Simulation summary

Task: estimate the PBE result for In4Ga3BN8 (space group Pm).
Answer: mean electron mass 0.07 m_e

Q: What does r2SCAN give for Ag5PS4Cl2 (space group Amm2) (+3% [001] uniaxial strain, lateral dimensions fixed)?
A: The mean electron mass is 0.26 m_e.

Q: What does r2SCAN give for orthorhombic CsPbBr3?
A: The mean electron mass is 0.71 m_e.

Q: What does PBEsol give for CsLi2CuO2 (cesium lithium copper oxide) (space group I4/mmm)?
A: The mean electron mass is 0.50 m_e.

Task: estimate the PBE+U result for La2Ag2Ge3O10 (space group I4/mmm).
Answer: mean electron mass 0.22 m_e

Q: What does revTPSS give for Pb6S5Se (space group C2/m) (remark: doubtful)?
A: The mean electron mass is 0.14 m_e.

Q: What does WC give for Sn3GeSi2N8 (space group C2) (uniaxial [010] strain of +0.8%)?
A: The mean electron mass is 0.19 m_e.

Task: estimate the mBJ result for 33R-SiC (space group R3m) (uniaxial [11-20] strain of +3%) (remark: doubtful: the result may have an error that comes from the set-up or the analysis).
Answer: mean electron mass 0.49 m_e
As measured, unstrained SiC (α, wurtzite, P63mc) has an electron mass of 0.6 m_e.